Benchmark for Mn5(HAsO4)2(AsO4)2·4H2O (C2/c)

Density
- calculated, r2SCAN+U: 3.66 g/cm³
- experiment: 3.72 g/cm³ (villyaellenite, calculated from X-ray cell)